Simulation summary

According to GGA-PBEsol, Al4PN3 (space group Cm) has a lowest optical phonon at the zone centre (negative if imaginary) of 141.2 cm⁻¹.
At the revPBE level, Li4NBr (space group P-43m) shows a lowest optical phonon at the zone centre (negative if imaginary) of 103.8 cm⁻¹.
At the MACE-MPA-0 (machine-learned potential) level, L10 PtZn (space group P4/mmm) (-3.6% biaxial strain in the (001) plane) shows a lowest optical phonon at the zone centre (negative if imaginary) of 133.0 cm⁻¹.
According to EAM (force field), PtCu3Al4 (space group P4/mmm) (remark: doubtful: it relaxed to a cell whose proportions differ from the given one's by over 8%) has a lowest optical phonon at the zone centre (negative if imaginary) of 65.32 cm⁻¹.
According to PET-OMat-S (machine-learned potential), PbMnO3 (space group P63/mmc) has a lowest optical phonon at the zone centre (negative if imaginary) of -99.33 cm⁻¹.
At the PET-OMat-S (machine-learned potential) level, Zr3Sn3N8 (space group R3) shows a lowest optical phonon at the zone centre (negative if imaginary) of 78.85 cm⁻¹.
According to GGA-PBE, an atomically thin sheet of MoTe2 (molybdenum ditelluride) has a lowest optical phonon at the zone centre (negative if imaginary) of 114.2 cm⁻¹.
At the GGA-PBEsol level, rutile tin dioxide shows a lowest optical phonon at the zone centre (negative if imaginary) of 103.0 cm⁻¹.